Simulation summary

formula, system, theory, remark, result
"freestanding ZrO2 membrane with (001) faces and 12 cation layers, derived from the polar oIII polymorph (Pca2_1)", "1 O²⁻ relocated to the positive face from the negative face for every 53 Å², 1 by 2 surface cell, polar direction parallel to c", r²SCAN on r²SCAN+rVV10 geometries, "not checked against measurements; rough, as the bare film leaves this phase", "reaction energy per pair of charges placed on the surfaces, relative to the clean slab (negative if favourable) 2.042 eV"
"freestanding HfO2 membrane with (001) faces and 3 cation layers, derived from the polar oIII polymorph (Pca2_1)", "c as polar axis, F⁻ bound to the positive polar surface and F on O sites of the negative one, areal density 1 per 26 Å² each", r²SCAN on r²SCAN+rVV10 geometries, not checked against measurements; the bare film is only metastable, "formation energy per surface charge pair from the bare film and HF, with H2O as byproduct (negative values are favorable) -4.249 eV"